DFT results

Rh_4/ML-MoS₂ (ML = monolayer), lowest form found, unreacted with the surface / rev-vdW-DF2 (remark: the same calculation in r2SCAN+rVV10 missed its lab check; rests on an intact structure that is metastable against reacting with the surface) / adatom detachment energy (one atom, final state an isolated adatom) 1.11 eV
3-atom W cluster supported on α-cristobalite SiO₂(101) with a single-silanol density of 4.9 nm⁻², lowest form found, unreacted with the surface / r2SCAN+rVV10 (remark: this method missed its lab check; may include a change of the surface itself; rests on an intact structure that is metastable against reacting with the surface) / adatom detachment energy (one atom, final state an isolated adatom) 4.60 eV
a 6-atom Pt cluster on bare TaC(100), lowest form found, unreacted with the surface / r2SCAN+rVV10 (remark: this method missed its lab check; a larger cell may hold a lower, longer shape) / adatom detachment energy (one atom, final state an isolated adatom) 0.67 eV
W_6 cluster on the clean TiN(100) surface, lowest form found, unreacted with the surface / r2SCAN+rVV10 (remark: this method missed its lab check; a larger cell may hold a lower, longer shape; the program warned about an electronic state) / adatom detachment energy (one atom, final state an isolated adatom) 3.00 eV
a 4-atom Ru cluster on Si(111), with one CH3 on each top Si atom, lowest form found, unreacted with the surface / DFT (PBEsol) (remark: the same calculation in r2SCAN+rVV10 missed its lab check; may include a change of the surface itself; an atom lies within the surface; includes the cost of raising sunken adatoms to the surface; rests on an intact structure that is metastable against reacting with the surface) / adatom detachment energy (one atom, final state an isolated adatom) -0.58 eV
Sb_6 cluster on the clean distorted cubic TaN(100) surface, lowest form found, unreacted with the surface / DFT (PBEsol) (remark: the same calculation in r2SCAN+rVV10 missed its lab check; a larger cell may hold a lower, longer shape; a soft, vacancy-free slab, unlike the real crystal) / adatom detachment energy (one atom, final state an isolated adatom) 0.56 eV
5-atom tin cluster supported on hydroxylated α-Al₂O₃(0001) bearing 15.3 bridging OH per square nanometre, lowest form found, unreacted with the surface / DFT (PBEsol) (remark: the same calculation in r2SCAN+rVV10 missed its lab check; may include a change of the surface itself) / adatom detachment energy (one atom, final state an isolated adatom) 1.92 eV
Pt ad-cluster of 6 atoms on Ag(111), lowest form found, unreacted with the surface / r2SCAN+rVV10 (remark: this method missed its lab check; a larger cell may hold a lower, longer shape; rests on an intact structure that is metastable against reacting with the surface) / adatom detachment energy (one atom, final state an isolated adatom) 1.74 eV
a 4-atom Ti cluster on monolayer WS2, lowest form found, unreacted with the surface / r2SCAN+rVV10 (remark: this method missed its lab check; rests on an intact structure that is metastable against reacting with the surface) / adatom detachment energy (one atom, final state an isolated adatom) 1.11 eV / binding energy relative to separate adsorbed clusters of 2 and 2 atoms (positive if bound) 2.68 eV
Ir_5/ML-MoTe₂ (ML = monolayer), lowest form found, unreacted with the surface / rev-vdW-DF2 (remark: the same calculation in r2SCAN+rVV10 missed its lab check; rests on an intact structure that is metastable against reacting with the surface) / adatom detachment energy (one atom, final state an isolated adatom) 1.93 eV / binding energy relative to separate adsorbed clusters of 3 and 2 atoms (positive if bound) 3.54 eV
Mn_3 cluster on the clean AlN(101̄0) surface, lowest form found, unreacted with the surface / r2SCAN+rVV10 (remark: this method missed its lab check; the program warned about an electronic state; the flat form isn't level) / adatom detachment energy (one atom, final state an isolated adatom) 0.01 eV
Sb ad-cluster of 6 atoms on Mo(110), lowest form found, unreacted with the surface / r2SCAN+rVV10 (remark: this method missed its lab check; a larger cell may hold a lower, longer shape) / adatom detachment energy (one atom, final state an isolated adatom) -0.14 eV